Calculated properties

strontium scandium copper oxide (Sr$_2$ScCuO$_6$) (Fm-3m, cubic) by r2SCAN => formation energy -2.32 eV per atom
CoRh$_2$Se$_2$S$_2$ (Imma, orthorhombic) by r2SCAN => formation energy -0.46 eV per atom
intermetallic LiCa$_5$Hg$_5$Sn (Imm2, orthorhombic) by HSE06 => formation energy -0.53 eV per atom
zirconium tantalum tin telluride (ZrTaSn$_2$Te$_8$) (P2/m, monoclinic) by r²SCAN+D3(BJ) => formation energy -0.42 eV per atom
Co4CuAg (P4/mmm) by PBEsol => formation energy 0.21 eV per atom
Mo4GaGeC2 (P-6m2) by TM (remark: doubtful: it includes the strain energy of another functional's geometry) => formation energy -0.19 eV per atom
ZrIrSb (P-62m) by PET-MAD-S 1.6 (machine-learned potential) => formation energy -0.75 eV per atom
intermetallic Li$_4$Ag$_3$ (I4/mmm, tetragonal) by r2SCAN => formation energy -0.16 eV per atom
Nb5MnIr4 (P4/mmm) by r2SCAN => formation energy -0.42 eV per atom
strontium lutetium fluoride (SrLuF$_5$) (Immm, orthorhombic) by PBEsol => formation energy -3.90 eV per atom
intermetallic Mg$_6$ZnAl (P4/mmm, tetragonal) by r2SCAN => formation energy 0.00 eV per atom
La$_3$Mn$_2$N$_3$P$_2$ (I4/mmm, tetragonal) by PBEsol => formation energy -1.28 eV per atom
scandium polonide (P6$_3$/mmc, hexagonal) by PBEsol => formation energy -0.72 eV per atom
RbCuCrTe2 (I-4m2) by MS-PBEl (remark: doubtful: it includes the strain energy of another functional's geometry) => formation energy -0.45 eV per atom
ordered Ga$_{0.5}$Al$_{0.5}$Te (P-6m2, hexagonal) by SCAN+rVV10 => formation energy -0.37 eV per atom
W2IrPtNi2 (P4mm) by r2SCAN => formation energy 0.00 eV per atom